First-principles data

We ran LDA on (Ca, Zr)-codoped AlN in the rocksalt structure (16.7% and 16.7% of cation sites, respectively) (fully relaxed Al32Ca8Zr8N48 supercell, one special quasi-random structure) (remark: not checked against measurements) and found that its a-axis lattice parameter is 4.286 Å.

When [AuCl(H2O)] + Cl⁻ = [AuCl2]⁻ + H2O in water is calculated with PBE0-D3(BJ)/SMD//B3LYP-D4 with no outer waters (remark: the same calculation in ωB97M-V/SMD missed its lab check; the method's mean absolute error on like measurements is 8.8 log units), the binding constant expressed as log10 K at 25 °C is 15.3.

When CCHCH2CHCCHCH2CO adsorbed on Ir(111) is calculated with RPBE//rev-vdW-DF2 (remark: the same calculation in rev-vdW-DF2 missed its lab check), the E_form (ref. CH4(g), H2O(g), H2(g)) is 9.97 eV.

When S at the O position in α-Al2O3 [R-3c] is calculated with HSE06 (remark: the host's gap may be too narrow), the (+2/+4) CTL above the VBM is 1.20 eV, the (+2/+4) CTL below the CBM is 6.91 eV, the (0/+2) CTL above the VBM is 1.80 eV and the (0/+2) CTL below the CBM is 6.31 eV.

We ran ωB97M-V/SMD//B3LYP-D4 with no outer waters on [Zn(C2H8N2)2(H2O)2]²⁺(aq) (octahedral, singlet, ligand bound by 4 amine N; ligand, in any protonation state: ethylenediamine) and found that its intrinsic atomic orbital (IAO) charge of the Zn atom is 1.51 e, its mean intrinsic atomic orbital charge per ethylenediamine ligand is 0.19 e, its average intrinsic atomic orbital (IAO) charge per coordinated water molecule is 0.05 e and its IAO charge on the most positive H is 0.425 e.

We ran r2SCAN+rVV10 on the reaction B(C2H5)3(g) + H* → B(C2H5)2* + C2H6(g) (exchange with a surface group; the molecule's C atom bonds to the surface group's H atom, and the rest of the molecule stays on the surface) at a surface N adatom on H-covered GaN(0001)-2×2 with N adatoms (1.05 nm² cell) and found that its zero-point correction to the activation barrier (from an intermediate) is -0.17 eV, its ΔZPE of the transition state relative to the separated reactants is -0.03 eV, its ZPE contribution to the adsorption energy of the precursor state before reaction is 0.03 eV and its change in the reaction energy on including ZPE, for separated reactants going to separated products is -0.04 eV.

We ran harmonic transition-state theory on optB88-vdW//rev-vdW-DF2 on the reaction Al(Me-amd)* → Al* + Me-amd* on Al-terminated θ-CuAl2(001) (Me-amd: N,N'-dimethylacetamidinate) (remark: the same calculation in rev-vdW-DF2 missed its lab check on barriers) and found that its log10 k_fwd (s⁻¹) at 200 °C is 9.3, its log10 k_fwd (s⁻¹) at 300 °C is 10.2, its log10 k_fwd (s⁻¹) at 400 °C is 10.8 and its lg(k_rev/s⁻¹) at 300 °C, site-normalised, unit coverages is 7.2.

When Zr(BH4)4(cr) (molecular crystal, SG P-43m, 1 f.u./primitive cell) is calculated with PBE0-D4//rev-vdW-DF2 (remark: the same calculation in rev-vdW-DF2 missed its lab check on differences between like compounds; melting and decomposition are ignored; the crystal has an imaginary mode), the log₁₀[p_vap(-25 °C)/Pa] is 3.5, the log₁₀[p_vap(25 °C)/Pa] is 5.1, the log₁₀[p_vap(75 °C)/Pa] is 6.2 and the temperature giving 1 Torr saturation vapor pressure over the solid is 218 K.

We ran ωB97X-D3(BJ) on gaseous Se(OH)(OMe) (name: hydroxo(methoxo)selenium) and found that its zero point energy (ZPE) is 1.547 eV, its lowest normal-mode frequency (harmonic) is 115 cm-1 and its largest harmonic wavenumber is 3842 cm-1.

When the surface reaction Al(CH3)2Cl2* + Ti(CH3)Cl2* → Ti(CH3)2Cl2* + Al(CH3)Cl2* on the Al-terminated γ-TiAl(110) surface is calculated with optB88-vdW//rev-vdW-DF2 (remark: this method puts whole depositions too far uphill), the ΔE of reaction with adsorbates at infinite separation is -0.47 eV.

When an O atom (bonded to 1 In and 3 Zn; 3.46 Å from the defect) at an O vacancy holding one H (charge +1; as H on metal; the missing O was bonded to 4 Zn; nearest metals Zn at 2.0 Å, Zn at 2.1 Å, Zn at 2.2 Å, Zn at 2.6 Å and Zn at 3.6 Å) in indium zinc oxide (amorphous, 1 In per 5 Zn) is calculated with r2SCAN (remark: such values missed their lab check; a learned potential made the glass; includes a lasting rearrangement of the glass), the ¹⁷O C_Q is 5.62 MHz and the η (EFG) is 0.27.

We ran r2SCAN ΔSCF on an In atom (with a share of the trapped electrons; neighbours O at 2.09, 2.12, 2.15 and 2.50 Å; nearest metal In at 2.92 Å; 3.59 Å from the defect) at interstitial H (charge -1; as a hydroxyl; nearest metals Ga at 2.4 Å, In at 2.8 Å, In at 2.9 Å, In at 3.1 Å and Ga at 3.1 Å) in amorphous 3:2:1 indium-gallium-zinc oxide (remark: not checked against measurements; a learned potential made the glass; metals trap two of the electrons, and in HSE06 such forms are almost never as stable as charge +1; includes a lasting rearrangement of the glass; without the cell's charged background, about 0.2 eV higher per unit of positive charge) and found that its ΔEB(In 3d) with respect to the pristine-film In average is -0.75 eV.

When an O atom (bonded to 2 In and 2 Zn; 3.53 Å from the defect) at interstitial H (charge +1; as a hydroxyl; nearest metals In at 2.3 Å, In at 2.6 Å, Zn at 2.6 Å, In at 2.6 Å and In at 2.8 Å) in amorphous 4:1:1 indium-gallium-zinc oxide is calculated with r2SCAN (remark: such values missed their lab check; a learned potential made the glass), the ¹⁷O C_Q is -2.61 MHz and the η (EFG) is 0.32.

We ran transition-state theory on HSE06-D3(BJ)//r2SCAN+rVV10 on tricarbonyl(trimethylenemethane)ruthenium adsorbed on a full inhibitor layer of butylphosphonic acid (bound by BuPO3H2 + OH* → PC4H10O3* + H2O; 3.3 per nm²), less one molecule per cell, on amorphous HfO2 with 6.7 OH per nm² (1.19 nm² cell, gas at 10 Pa) (remark: not checked against measurements; one patch of a glass that a learned potential made; with estimated vibrations) and found that its log10 of the equilibrium fractional coverage by the intact molecule at 250 °C, ignoring reactions is -5.2.

When C on Si's site next to interstitial Cu in diamond cubic Si [Fd-3m] (net spin 1 μB at charge 0 and 0 μB at charge -1, in a metastable form at charge 0) is calculated with HSE06 (remark: one charge is never the lowest (negative U); the pair isn't bound at some charges), the ΔQ (0/-1) is 10.16 amu^½ Å and the largest atomic displacement between the 0 and -1 charge states is 1.12 Å.

We ran r2SCAN on wurtzite AlN with Mg on 25% of the cation sites and Ta on 12.5% of the cation sites ((0001) film at -1% biaxial strain, one quasi-random Al30Mg12Ta6N48 cell, single domain) (remark: not checked against measurements) and found that its piezoelectric modulus e33 is 1.67 C m⁻², its piezoelectric modulus e31 is -0.59 C m⁻², its piezoelectric modulus e15 is -0.33 C m⁻² and its piezoelectric modulus e31,f of a laterally clamped film is -1.29 C m⁻².

When a free-standing (110) slab, 1.06 nm thick, of IrAl [Pm-3m] (5 atomic layers thick, top surface covered by an ordered hydrogen overlayer at 7.9 atoms nm⁻², T = 300 K, current ∥ [001]) is calculated with PBEsol on rescaled r2SCAN geometries (remark: not checked against measurements), the ballistic conductance normalised to width is 8.61 G₀/nm, the area-normalized ballistic conductance is 0.631 ×10¹⁵ S/m², the ballistic G/A as a fraction of the bulk value is 1.84, the conductivity normalised by its bulk value at the same constant τ is 1.80 and the ballistic conductance relative to the clean film along the same crystal direction is 0.786.

We ran HSE06 on r2SCAN+rVV10 geometries on the tetragonal (P42/nmc) phase of Hf0.5Zr0.5O2 doped with Sr on 6.25% of cation sites, with 3.12% of the O sites vacant for charge compensation (in-plane lattice fixed to the polar phase's (001) plane at -2% biaxial strain, most stable orientation of this phase, one Hf15Zr15Sr2O62 special quasirandom structure) (remark: not checked against measurements; the tetragonal cell is distorted, and is tetragonal only on average) and found that its calculated Eg (counting any defect levels) is 5.5 eV.

When tetrakis(dimethylamido)hafnium adsorbed on a full inhibitor layer of butylphosphonic acid (bound by BuPO3H2 → PC4H10O3* + ½ H2; 5.6 per nm²) on bare TiN(100) (1.78 nm² cell) is calculated with optB88-vdW//r2SCAN+rVV10 (remark: not checked against measurements; its electronic state is in doubt), the ΔE_ads for the molecularly adsorbed state (negative = stable) is -0.74 eV.

We ran HSE06 on Rh on Zr's site in monoclinic ZrO2 [P21/c] (net spin 0 μB at charge -1 and 1 μB at charge -2) (remark: one charge is never the lowest (negative U); such values missed their lab check) and found that its lattice relaxation energy in charge state -1, starting from the relaxed structure of charge state -2 is 1.38 eV, its electron–phonon coupling strength (Huang–Rhys factor) in charge state -1, from the geometry of charge state -2 is 29, its effective mode energy in charge state -1, one-dimensional -1/-2 configuration coordinate is 42 meV, its lattice relaxation energy in charge state -2, starting from the relaxed structure of charge state -1 is 1.21 eV, its electron–phonon coupling strength (Huang–Rhys factor) in charge state -2, from the geometry of charge state -1 is 29 and its effective mode energy in charge state -2, one-dimensional -1/-2 configuration coordinate is 36 meV.

We ran a collision-limit estimate on ωB97M(2)//PBE0-D3(BJ) on the gas-phase reaction SiCp(OMe)3 → Si(OMe)3 + Cp (remark: not checked against measurements) and found that its common logarithm of an upper bound on the high-pressure-limit rate constant in s⁻¹ at 200 °C is -17.4, its common logarithm of an upper bound on the high-pressure-limit rate constant in s⁻¹ at 300 °C is -10.9 and its common logarithm of an upper bound on the high-pressure-limit rate constant in s⁻¹ at 400 °C is -6.3.

We ran ωB97M-V//ωB97X-D3(BJ) on the dissociative attachment of a free electron to IrClBr3 (gas phase, products IrBr3⁻ and Cl) (remark: not checked against measurements; a ground state's spin is unsure) and found that its thermochemical threshold at 0 K is -1.35 eV.

When an O atom (bonded to 1 In, 1 Ga and 1 Zn; 2.97 Å from the defect) at an O vacancy (charge +2; the missing O was bonded to 1 In and 1 Ga; nearest metals In at 2.4 Å, Ga at 2.5 Å, In at 3.0 Å, Ga at 3.3 Å and Zn at 3.3 Å) in amorphous InGaZnO4 of low density (4.75 g/cm³) is calculated with r2SCAN (remark: not checked against measurements; a learned potential made the glass; includes a lasting rearrangement of the glass; without the cell's charged background, about 0.2 eV higher per unit of positive charge; with the core hole its sign may differ), the initial-state O 1s core-level binding energy shift relative to the O average in the defect-free film is 0.45 eV and the O 1s BE shift (initial state only, same atom, defective minus pristine) is 0.49 eV.

When the reaction N (adatom) + Sb (top layer) → N (top layer) + Sb (adatom) (an adatom's exchange into the top layer) on bare GaSb(110) (1.58 nm² supercell) is calculated with transition-state theory on rev-vdW-DF2//r2SCAN+rVV10 (remark: not checked against measurements; other bonds change too), the log10(k/s⁻¹) at 400 °C is 9.4, the log10(k/s⁻¹) at 550 °C is 9.9 and the log10(k/s⁻¹) at 700 °C is 10.3.